A (11-20) slab of Co-Ni-Cu compound CoNiCu [P3m1] (d_slab = 3.7 Å) was studied in DFT (r2SCAN), where its total magnetic moment per atom equals 0.92 μB/atom.
the vanadium tantalum niobium oxide V₂TaNbO₈ [C222] was studied in DFT (PBEsol), where its total magnetic moment per atom equals 0.31 μB/atom.